First-principles data

r²SCAN+rVV10 run on Pb3SnMgSe5 (Cm) (remark: doubtful: it includes the strain energy of another functional's geometry) finished: formation energy = -0.77 eV/atom